First-principles data

At the ωB97M-V//ωB97X-D3(BJ) level, the gas-phase dissociation SnCpMe3⁺ → SnCpMe2 + CH3⁺ (remark: not checked against measurements) shows a fragmentation energy at 0 K of 5.22 eV.
According to ωB97M-V//ωB97X-D3(BJ), gaseous CaMe2 (name: dimethylcalcium) (remark: not checked against measurements) has a vertical ionization energy of 7.53 eV, an adiabatic IE of 7.10 eV, a vertical electron affinity (VEA) of 0.37 eV, an adiabatic EA of 0.51 eV and a vertical detachment energy (VDE) of the anion of 0.57 eV.